{"formula": "gas-phase dissociative electron attachment e⁻ + GaMe3(NHMe2) → GaMe2(NHMe2)⁻ (as loosely held pieces) + CH3", "xc": "PBE0-D3(BJ)//ωB97X-D3(BJ)", "remark": "not checked against measurements", "Eth (thermochemical, 0 K) [eV]": 2.73}
{"formula": "gas-phase dissociative electron attachment e⁻ + TaCl5(NMe3) → TaCl5⁻ + NMe3", "xc": "ωB97M-V//ωB97X-D3(BJ)", "remark": "not checked against measurements", "Eth (thermochemical, 0 K) [eV]": -1.62}
{"formula": "gas-phase reaction e + CHF2CF2 → C2HF3 + F⁺ + 2e", "case": "parent molecule: 1,1,2,2-tetrafluoroethyl radical", "xc": "r²SCAN-D4//ωB97X-D3(BJ)", "remark": "not checked against measurements", "Eth (thermochemical, 0 K) [eV]": 20.27}
{"formula": "gas-phase dissociative ionization e⁻ + c-C3F6O → C3F5O⁺ (SMILES FC(F)(F)[C]1OC1(F)F) (rearranged) + F + 2 e⁻", "case": "parent molecule: hexafluoropropylene oxide", "xc": "ωB97M-V//ωB97X-D3(BJ)", "Eth (thermochemical, 0 K) [eV]": 13.40}
{"formula": "gas-phase reaction e + GeBr3 → GeBr2 + Br⁺ + 2e", "xc": "r²SCAN-D4//ωB97X-D3(BJ)", "remark": "not checked against measurements", "Eth (thermochemical, 0 K) [eV]": 13.52}
{"formula": "gas-phase dissociative ionization e⁻ + SiHMeCl2 → SiHMeCl + Cl⁺ + 2 e⁻", "xc": "ωB97M-V//ωB97X-D3(BJ)", "remark": "not checked against measurements", "Eth (thermochemical, 0 K) [eV]": 17.90}
{"formula": "electron-induced cleavage of a free In(CF3)2 molecule into neutral In(CF3), the CF3⁺ fragment ion and 2 outgoing electrons", "xc": "ωB97M-V//ωB97X-D3(BJ)", "remark": "not checked against measurements", "Eth (thermochemical, 0 K) [eV]": 9.83}
{"formula": "process BrF(g) + e⁻ → Br(g) + F⁺(g) + 2e⁻", "xc": "CCSD(T)//ωB97X-D3(BJ)", "remark": "not checked against measurements", "Eth (thermochemical, 0 K) [eV]": 19.82}